1. H-covered Si(001)-2×1, band of the Si-H stretch of SiH bonded to Ge and two Si (one mode per cell) at the reacting site after the step H* + H* → H2(g) (with one atom from each of two neighbouring top atoms that aren't dimerised (SiH-H and GeH-H); each site atom also has an outer H), 2.4 nm² cell: PBEsol (remark: not checked against measurements; the product may have lower forms) per-cell infrared absorption intensity for light polarized normal to the surface 14 km/mol
2. α-cristobalite SiO2(101) surface with 4.9 single silanol groups per nm², band of the bend of OH bonded to Ru and Si (one mode per cell) at the reacting site after the step O-H* + RuCp2 → O-Ru(C5H5)* + CpH, lateral cell size 1.6 nm²: PBEsol (remark: not checked against measurements; the product may have lower forms; rough, from few k-points) in-plane IR intensity per cell (x + y) 380 km/mol